Simulation summary

- delafossite CuInO2 (R-3m, #166), uniaxially strained by -1.5% along [1-100], zero transverse strain: PBEsol theoretical energy band gap 0.39 eV
- InGa4Al2As7 (R3m, #160): SevenNet-0 (machine-learned potential) (remark: without LO-TO splitting) ω_max(Γ) 297 cm^-1
- Al2ZrTaN4 (P2/m, #10): SevenNet-0 (machine-learned potential) (remark: without LO-TO splitting) ω_max(Γ) 769 cm^-1
- In3Ga5P5As3 (Pmm2): MVS directionally averaged hole effective mass (harmonic mean) 0.295 m0, median optical transition energy E_med 5.057 eV
- Sc5Sb4Te (I4/m): PBEsol E_form -1.05 eV atom⁻¹
- monoclinic HfO2 (P21/c, #14), -1.5% equibiaxial strain in (001): mBJ (remark: doubtful) directionally averaged hole effective mass (harmonic mean) 2.815 m0
- Lu2Bi4O9 (C2/m, #12): MACE-MPA-0 (machine-learned potential) E_form -2.14 eV atom⁻¹
- Sc4CoCu3 (P4/mmm, #123): MACE-MPA-0 (machine-learned potential) volume 16.8 Å³/atom
- CdNi2Al (P4/mmm, #123): PBEsol volume 13.1 Å³/atom
- TaWN2 (P-6m2, #187), -2.4% equibiaxial strain in (0001): PET-OMat-S (machine-learned potential) volume 10.4 Å³/atom
- Zr3S4Se2, 2D form: r2SCAN E_vac − E_VBM 6.18 eV
- MnCo2B4 (Immm, #71): PET-OMat-S (machine-learned potential) (remark: without LO-TO splitting) ω_max(Γ) 908 cm^-1
- WRu6Si5 (Cmmm): HSE06 theoretical energy band gap 0.00 eV
- In3AlN3Sb (Pm, #6): HSE06 (remark: doubtful: it includes the strain energy of another functional's geometry) E_form -0.06 eV atom⁻¹
- Ta5VRhNi (P1), P1 order with 58% unlike pairs: LDA (remark: doubtful: it includes the strain energy of another functional's geometry) total energy with respect to the Pmm2-ordered phase 4.801 meV per atom
- thiourea (CH4N2S) phase VI (Pnma): LDA theoretical smallest valence-to-conduction band gap at the same k-point 3.266 eV
- PbCr2O5 (P21/m): WC (remark: not the ground state) max. atomic spin moment ms 1.778 μB
- Ge6SiC (P3m1): N12 volume 19.5 Å³/atom
- Al2AsSb (Aem2, #39): r2SCAN volume 26.0 Å³/atom
- CdPb4Te5 (I4/mmm, #139): vdW-DF3-opt1 (remark: doubtful: the gap is so narrow that the bands may be inverted) directionally averaged hole effective mass (harmonic mean) 0.159 m0
- 2H-LiTaS2: PBEsol E_form -1.37 eV atom⁻¹
- MgAgZn2Te4 (Ama2, #40), cell parameters taken from MgAgZn2Se4: PET-OMat-S (machine-learned potential) bulk elastic modulus 59 GPa
- CsS3Cl (R3m, #160): PBEsol E_form -0.41 eV atom⁻¹
- Au6Sn5 (C2/m): PBEsol E_form -0.14 eV atom⁻¹